First-principles data

| formula | space group | system | theory | result |
|---|---|---|---|---|
| Ga2CS | P3m1 | +2% (0001) biaxial strain | PBE | lattice parameter c 6.185 Å; ρ 4.374 g/cm³; strain perpendicular to the (0001) plane -0.855 % |
| ordered Hf0.5Ti0.5SSe | - | 2D sheet, ε_biax = +1.6% in plane | optB86b-vdW | computed E_gap 0.29 eV |
| In8P3As5 | Amm2 | - | GFN1-xTB (tight binding) | Debye temperature from elastic constants 203.4 K |
| cadmium orthosilicate | I4/mmm | - | SevenNet-l3i5 (machine-learned potential) | V/N 10.8 Å^3/atom |